First-principles data

La-doped wurtzite Al0.67Sc0.33N with La on 16.7% of cation sites ((0001) film at -1% biaxial strain, one quasi-random Al24Sc16La8N48 cell) was studied in DFT-PBEsol (remark: not checked against measurements), where its static permittivity perpendicular to c (at fixed strain) equals 14.49 and its static permittivity along c (at fixed strain) equals 17.36.
wurtzite Al0.75Sc0.25N with Mg on 4.17% of the cation sites and Zr on 4.17% of the cation sites (stress-free, one quasi-random Al32Sc12Zr2Mg2N48 cell) was studied in DFT-PBEsol, where its static permittivity perpendicular to c (at fixed strain) equals 9.97 and its static permittivity along c (at fixed strain) equals 13.83.
wurtzite Zn0.67Mg0.33O with 2.08% of the anions replaced by S (stress-free, one quasi-random Zn32Mg16O47S cell) was studied in DFT-r2SCAN (remark: not checked against measurements), where its static permittivity perpendicular to c (at fixed strain) equals 7.42 and its static permittivity along c (at fixed strain) equals 8.44.
vacancy-compensated Mg-doped wurtzite AlN (Mg on 18.8% of cation sites, vacancies on 6.25% of N sites) (stress-free, one quasi-random Al39Mg9N45 cell) was studied in DFT-r2SCAN, where its static permittivity perpendicular to c (at fixed strain) equals 8.00 and its static permittivity along c (at fixed strain) equals 9.93.